Simulation summary

DFT (r2SCAN) gives a Zn atom (bonded to 4 O; 3.70 Å from the defect) at interstitial H (charge -1; as H on metal; nearest metals Zn at 1.6 Å, Zn at 1.7 Å, Ga at 3.3 Å, Zn at 3.4 Å and Zn at 3.5 Å) in amorphous gallium zinc oxide with an atomic Ga:Zn ratio of 1:5 (remark: such values missed their lab check; a learned potential made the glass; usually not the lowest form at this charge; includes a lasting rearrangement of the glass) a quadrupole coupling C_Q of ⁶⁷Zn of -11.3 MHz and a field-gradient asymmetry η of 0.42.
HSE06 on r2SCAN geometries gives a Zn atom (bonded to 5 O; to 4 O without the defect; 2.80 Å from the defect) at an O vacancy (charge +2; the missing O was bonded to 2 In and 2 Zn; nearest metals In at 2.4 Å, In at 2.4 Å, Zn at 2.5 Å, Zn at 2.5 Å and Zn at 2.8 Å) in amorphous indium zinc oxide with an atomic In:Zn ratio of 1:2 (remark: such values missed their lab check; a learned potential made the glass; includes a lasting rearrangement of the glass) a quadrupole coupling C_Q of ⁶⁷Zn of -20.1 MHz.
LAK on r2SCAN geometries gives a Zn atom (neighbours O at 1.95, 1.96 and 2.00 Å; H at 1.66 Å; nearest metal Zn at 2.76 Å; 1.66 Å from the defect) at an O vacancy holding one H (charge +1; as H on metal; the missing O was bonded to 1 Ga and 3 Zn; nearest metals Zn at 1.8 Å, Zn at 2.0 Å, Zn at 2.3 Å, Ga at 2.9 Å and Zn at 3.4 Å) in In-Ga-Zn oxide (amorphous, 2:1:3 metal atomic ratio) (remark: such values missed their lab check; a learned potential made the glass) a quadrupole coupling C_Q of ⁶⁷Zn of 9.3 MHz and a field-gradient asymmetry η of 0.68.